First-principles data

We ran r2SCAN on AgAu2Cu2Ni3 in R3m and found that its density ρ is 12.55 g cm⁻³, its average nearest-neighbor distance is 2.504 Å, its unit cell dimension a is 4.224 Å, its unit-cell edge length c is 20.68 Å and its average distance from the Au site to its 14 nearest neighbors is 2.758 Å. When Hf4N4Zr in I4/m (-1.5% isotropic strain within the (001) plane) is calculated with optB88-vdW (remark: doubtful: the average over energy may be far from the value at the Fermi level itself, and can even change the other way), the N(E) within ~0.2 eV of EF is 0.433 states/eV per atom. We ran HSE06 on Ca2In in P-62m (at the lattice parameters of Sr2In) and found that its computed band gap Eg is 0.00 eV. We ran MACE-MPA-0 (machine-learned potential) on Ba3Ni2O6 in I4/mmm (-0.8% isotropic strain within the (100) plane) and found that its strain-induced change in total energy is 0.895 meV/atom and its mean in-plane stress σ∥ (positive = tensile) is -1.135 GPa. When ordered Ba0.5Ca0.5Rh2In in P2/m (+1.2% isotropic strain within the (001) plane) is calculated with PET-OMat-S (machine-learned potential), the strain-induced change in total energy is 1.967 meV/atom and the mean in-plane stress σ∥ (positive = tensile) is 1.055 GPa. When Nb6GaPb in Pm-3 is calculated with r2SCAN, the N(E) within ~0.2 eV of EF is 1.416 states/eV per atom. We ran BEEF-vdW on CO2 in Pbcn and found that its computed min. direct gap is 6.386 eV. When AgPPt5 in P4/mmm is calculated with PBEsol, the heat of formation is -0.20 eV/atom. We ran LDA on Au4Cd3Nb in P4/mmm and found that its N(E) within ~0.2 eV of EF is 0.421 states/eV per atom. We ran PBEsol+DMFT on Ge2Ni3Pd in P4mm and found that its largest long-lived d-shell local moment in the paramagnetic state is 0.016 μB, its instantaneous d-shell moment (maximum over sites) is 0.987 μB and its ratio of the quasiparticle effective mass to the band mass is 1.194. We ran HSE06 on HfO8W3 in C222 and found that its computed band gap Eg is 0.00 eV. We ran PBEsol on IrRh2Pt12 in I4/m (at 5 GPa) and found that its mean atomic volume is 14.5 Å³ per atom.